DFT results

r2SCAN+rVV10 run on α-TiNBr (Pmmn) finished: band gap pressure coefficient = -4.4 meV/GPa, calculated dE_g/d ln V = 0.14 eV, calculated derivative of the smallest direct gap with respect to ln V = 0.14 eV, bulk modulus B = 31.7 GPa
r2SCAN+rVV10 run on KPb2Br5 (#140) finished: band gap pressure coefficient = -44.1 meV/GPa, calculated dE_g/d ln V = 0.93 eV, calculated derivative of the smallest direct gap with respect to ln V = 2.02 eV, bulk modulus B = 21.0 GPa
r2SCAN+rVV10 run on C9H10HoN3O9 (#2) (remark: 4f levels left out) finished: band gap pressure coefficient = -67.0 meV/GPa, calculated dE_g/d ln V = 1.54 eV, calculated derivative of the smallest direct gap with respect to ln V = 1.17 eV, bulk modulus B = 23.0 GPa
r2SCAN+rVV10 run on Mg4MnSe5 (#8) finished: band gap pressure coefficient = 64.5 meV/GPa, calculated dE_g/d ln V = -3.34 eV, calculated derivative of the smallest direct gap with respect to ln V = -3.47 eV, log-log slope of magnetic moment versus volume = 0.09, bulk modulus B = 51.7 GPa
r2SCAN+rVV10 run on BiOS (I4/mmm) finished: band gap pressure coefficient = -14.3 meV/GPa, calculated dE_g/d ln V = 1.18 eV, calculated derivative of the smallest direct gap with respect to ln V = -2.63 eV, bulk modulus B = 82.4 GPa
r²SCAN run on NdMnSbO (#129) (remark: 4f levels left out; 4f moments left out) finished: band gap pressure coefficient = -7.8 meV/GPa, calculated dE_g/d ln V = 0.52 eV, calculated derivative of the smallest direct gap with respect to ln V = 0.92 eV, log-log slope of magnetic moment versus volume = 0.30, bulk modulus B = 66.4 GPa
r²SCAN run on trirubidium hydrogen diselenate (#15) finished: band gap pressure coefficient = 59.7 meV/GPa, calculated dE_g/d ln V = -1.40 eV, calculated derivative of the smallest direct gap with respect to ln V = -1.40 eV, bulk modulus B = 23.5 GPa
r2SCAN+U run on V3O5F (#7) finished: band gap pressure coefficient = -10.1 meV/GPa, calculated dE_g/d ln V = 2.09 eV, calculated derivative of the smallest direct gap with respect to ln V = 2.26 eV, log-log slope of magnetic moment versus volume = 0.33, bulk modulus B = 207 GPa